Computed values

[RPBE] GB diffusion of Re in the Σ5 (310)[001] symmetric tilt GB of fcc Rh (remark: the same calculation in r2SCAN missed its lab check; not relaxed in its magnetic state): segregation energy referenced to the solute's lowest-energy site in bulk Rh (negative values favor segregation) = -0.18 eV
[RPBE] diffusion of Cu in the plane of the coincidence interface of Rh(111) with Si-terminated 3C-SiC(111), domain-matched at 4:3 surface unit cells, 30° twist, SiC carrying strains of 0.7% and 0.7% (remark: the same calculation in r2SCAN missed its lab check; an idealized interface; may depend on the cell's width): segregation energy referenced to the solute's lowest-energy site in bulk Rh (negative values favor segregation) = -0.22 eV
[DFT (PBEsol)] Cu diffusion along the Rh(111)/O-terminated α-quartz SiO2(0001) coincidence interface, domain-matched at 13:4 surface unit cells, 13.9° twist, SiO2 carrying strains of -1.5% and -1.5% (remark: the same calculation in r2SCAN missed its lab check; an idealized interface): segregation energy referenced to the solute's lowest-energy site in bulk Rh (negative values favor segregation) = -0.62 eV